Calculated properties

With HSE03, we obtain for the (11-20) surface of CsLiTeCl6 (P312) (6.6 Å film) a calculated band gap of 2.45 eV.
Calculations on ordered BaTa2.5Nb1.5O6 (#69) with MN12-L yield a calculated band gap of 0.00 eV.
Calculations on a (11-20) thin film of intermetallic CaCu2Al (≈10-Å-thick layer) with HSEsol yield a calculated band gap of 0.00 eV.
With r²SCAN+SOC, we obtain for ordered ScAs0.5Sb0.5 (#12) a calculated band gap of 0.00 eV.